First-principles data

compound & space group & system & method & energy of cleavage [J m⁻²] \\
\hline
VS₂ & P3̄m1 & 2D form, 4-layer slab & PBE+D3(BJ) & 0.64 \\
2H graphite (C) & - & 2D form, 4-layer slab & rev-vdW-DF2 & 0.39 \\
InGaSSe & P6₃mc & 2D form, layer number N = 1 & MACE-MPA-0+D3(BJ) (machine-learned potential) & 0.28 \\
Bi₂Te₃ & R3̄m & 2D form, 3-layer slab & PBE+D3(BJ) & 0.46 \\
In4Se3S & C2/m & sheet, 2 layers & PBEsol+D3 & 0.39 \\
CeZrO₂S₂ & R3m & 2D form, layer number N = 1 & SevenNet-l3i5+D3(BJ) (machine-learned potential) & 0.31 \\
WSSe & R3m & 2D form, 3-layer slab & CHGNet 0.3.0+D3(BJ) (machine-learned potential) & 0.56 \\
SnCuO2 & P4mm & sheet, 2 layers & PBE+D3(BJ) & 0.39 \\
SnBiSbSe₄ & R3m & 2D form, 2-layer slab & LDA & 0.28 \\
3R-NbSe₂ & - & 2D form, 2-layer slab & rev-vdW-DF2 & 0.43 \\
W₃S₄Se₂ & Cm & 2D form, 2-layer slab & PBE+D3(BJ) & 0.60 \\
BN & P6̄m2 & 2D form, layer number N = 1 & LDA & 0.16 \\
alpha-SnO & P4/nmm & sheet, 2 layers & PBE+D3(BJ) & 0.57 \\
WMoS₄ & Pmmn & 2D form, layer number N = 1 & PBE+D3(BJ) & 0.54 \\
BiSb₃Se₃Te₃ & Cm & 2D form, 2-layer slab & PET-OMat-S+D3(BJ) (machine-learned potential) & 0.40 \\
Al₂SeS & P6₃mc & 2D form, 2-layer slab & LDA & 0.15 \\